crystal	space group	case	method	result
FePtNi10	C2/m	uniaxially strained by -0.8% along [010]	EAM (force field)	energy relative to the unstrained cell 0.240 meV/atom; uniaxial stress, positive in tension -0.869 GPa
RuCu2	Cmcm	-	LDA+SOC	calculated band gap 0.0 eV